Within GGA-PBEsol, ScMn₄Ga₄Al₄ (I4/mmm, no. 139) is found to have an average current spin polarisation with electron–phonon scattering alone of 1 %, a max. current spin polarization P_max over all directions (e–ph scattering only) of 10 %, an abs(mean current spin polarization), e–ph scattering only of 1 % and a phonon-limited resistivity along the most conductive direction at room temperature of 43.26 μΩ cm.